Bi₂SnSe₄ (R3̄m, No. 166), ion: Sn, by: vacancy, directions: 1 / HSE06 (on a learned potential's structures, which DFT didn't relax again where its forces were small, with any size correction from that potential's own relaxations, and in optB86b-vdW's lattice) / migration barrier for Sn by vacancies along the easiest path, by HSE06: 1.45 eV